| compound | space group | theory | electron effective mass m* [m₀] |
|---|---|---|---|
| Cd$_{2}$Sn$_{2}$S$_{3}$Se | #8 | r2SCAN | 0.50 |